Compound  Space group  System  Method  Calculated band gap [eV]
HfTiNi2  -  (11-20)-oriented film, with a thickness of about 8 Å, orientation given in the ordered crystal's own axes  r²SCAN  0.0
Ga2Al10As7PSb4  Cm  -  HSE06  0.3
MnFe3Co  -  (010)-oriented film, about 8 Å thick, orientation given in the ordered crystal's axes, with nickel in place of the outermost manganese  HSE06  0.0
B4NP2As  Cm  -  LDA  0.0
Nb5W4Mo(101) surface  P4/mmm  6.3 Å thick  HISS  0.0
anti-Ruddlesden-Popper Sr4Sb2O  -  -  M06-SX  1.6
W2Nb2V3CrC6  Pm  -  PBEsol  0.0
Ag3AuHg4S4  P-1  -  HSE06  1.7
HfZrPd2Ge4  P4mm  -  PBEsol+DMFT  0.0
Sc3Ir2Co  Cmmm  (010) surface, 20.1 Å film  r²SCAN  0.0
PdPtSe2O6  P-1  -  HSE06  2.6
HfAu5  C2/m  (110) surface, 14.4 Å film  HSE06  0.0
Mg5SSe4  Immm  (010) surface, 5.4 Å film  r²SCAN  3.1
In2Ti2O7(110) surface  C2/m  5.2 Å thick  r²SCAN  3.4
La2AlInO2  P4mm  -  N12  0.0
Al2Mo5  R-3m  -  HSE06  0.0
Al4InGaP4As2  Cm  -  PBEsol  1.4
MgNb2Ir3(110) surface  P4/mmm  8.2 Å thick  HSE06  0.0
Bi2Sb4Se4Te5  Cm  2D slab, 1-layer  r²SCAN  0.7
Co3CuAl4(110) surface  P2/m  4.6 Å thick  PBEsol+SOC  0.0
CsRbAg6S4  C2/m  -  HISS+SOC  3.3
BaCaCu2Si2  P-3m1  -  LDA  0.0
Sc3Ga2N5  Immm  -  HISS  2.6
SnGe2  Imma  -  HSE06  0.0